DFT results

HgFeRh4Al2 in P4/mmm by PBEsol -> lowest optical phonon frequency at Γ (imaginary shown as negative) 96.70 cm⁻¹
AgAu5In4Sb4 in P-1, at 1.5 GPa by BEEF-vdW -> mean atomic volume 25 Å3/atom
Cd2GeO4 in I4/mmm by vdW-DF-C09 -> effective mass of electrons 0.13 m_e [lab value: Cd2GeO4 (amorphous): electron mass 0.33 m_e]
K3Na2AuO2Te in P-4m2, +1% biaxial strain in the (001) plane by r2SCAN+D4 -> calculated band-gap energy 1.8 eV
InGaTeS in Pm, Pm order with 0% unlike pairs by HSE06+D3 -> calculated band-gap energy 1.2 eV
Pd3Co4Ni in Pm by SOGGA (remark: doubtful: it includes the strain energy of another functional's geometry) -> formation energy per atom 0.1 eV atom⁻¹
Fe2PdPtTe8 in C2/m, +1% biaxial strain in the (001) plane by v2-sregTM -> calculated band-gap energy 0.0 eV
BaCaScTiO6 in F-43m by PBEsol+U -> density of states within about 0.2 eV of the Fermi energy 0.590 states/eV per atom
M-fergusonite lutetium orthoniobate, +2% uniaxial strain along [010] by PBEsol -> mean atomic volume 12 Å3/atom
BaSi7P10 in P1, +0.8% biaxial strain in the (001) plane by PBE0 -> calculated minimum vertical band gap 2.162 eV
TiMo2Ni in R-3m by HSE06 (remark: doubtful: it includes the strain energy of another functional's geometry) -> formation energy per atom 0.4 eV atom⁻¹
B5AlP5As in P3m1 by HSE06 -> calculated band-gap energy 0.5 eV
Ti2AlC in R3m, on the lattice of Ti2GaC by r2SCAN -> density of states within about 0.2 eV of the Fermi energy 0.309 states/eV per atom, mean Fermi velocity ⟨v_F⟩ 4.575 10⁵ m/s
MgLi2PbS4 in I-42m by r2SCAN -> elastic tensor component C33 46.97 GPa, elastic tensor component C44 22.44 GPa, Poisson's ratio (Voigt–Reuss–Hill average) 0.316, polycrystalline longitudinal sound velocity 4.241 km s⁻¹, S-wave velocity of the polycrystalline material 2.200 km s⁻¹, Debye temperature (elastic) 258.4 K
ZrPt2S2Se4 in P3m1 by r2SCAN+D3(BJ) -> mean atomic volume 22 Å3/atom
HfZr3Ti3Tl in P3m1 by r2SCAN -> formation energy per atom 0.0 eV atom⁻¹
Ba2SnOS3 in Immm by PBEsol (remark: without LO-TO splitting) -> ω_max(Γ) 500 cm⁻¹
WCoNi6 in P4/mmm by r2SCAN-L (remark: doubtful: it includes the strain energy of another functional's geometry) -> formation energy per atom 0.0 eV atom⁻¹
Hf3Zr3PtSb2 in P-62m, +1% biaxial strain in the (0001) plane by PET-OMat-S (machine-learned potential) -> mean atomic volume 22 Å3/atom
SnMoS2Se2 in C2/m by LDA -> calculated band-gap energy 0.0 eV
Ge2Si in I4/mmm, started as I4/mmm by r2SCAN -> lattice constant a 4.453 Å, c 5.818 Å, ρ_calc 4.989 g cm⁻³, mean nearest-neighbour (NN) spacing 2.660 Å, minimum distance from Si to any other atom 2.660 Å
TiNi5 in Cmmm by r2SCAN+rVV10 -> mean atomic volume 11 Å3/atom
In2CrO6 in I-42m by PBEsol -> bulk modulus 148 GPa
carbon ditelluride in Ibam by r2SCAN+D3(BJ) -> ρ_calc 4.298 g cm⁻³, mean nearest-neighbour (NN) spacing 1.906 Å, lattice constant a 6.511 Å, unit-cell parameter b 8.644 Å, c 7.338 Å, mean distance between the Te site and its first-shell neighbors 1.906 Å
B2 CoGa in Pm-3m, +1.2% uniaxial strain along [001] by r2SCAN -> ρ_calc 9.262 g cm⁻³, mean nearest-neighbour (NN) spacing 2.465 Å, shortest Co nearest-neighbour distance 2.465 Å, d_max from Co to its first coordination shell 2.465 Å, average transverse strain -0.466 %
Co3AuN in P-4m2 by SevenNet-0 (machine-learned potential) (remark: not the ground state) -> Debye temperature (elastic) 317.8 K
MnZnB in Cmmm by r2SCAN -> formation energy per atom -0.1 eV atom⁻¹
Sc4AuAg2Cd in R-3m, +3% uniaxial strain along [0001] by PBEsol -> density of states within about 0.2 eV of the Fermi energy 0.904 states/eV per atom, elastic strain energy 7.202 meV atom⁻¹, uniaxial stress (tension positive) 3.673 GPa
C26H10F2N4S2 in P-1, at 1 GPa by r2SCAN+D3(BJ) -> calculated band-gap energy 0.5 eV
BaY2Se3 in P-3m1, P-3m1 order by SevenNet-0 (machine-learned potential) -> bulk modulus 54 GPa
Na2InGaTe4 in Amm2 by MACE-MPA-0 (machine-learned potential) -> bulk modulus 22 GPa
CsNa2As in Pmmn by PBEsol -> calculated band-gap energy 0.1 eV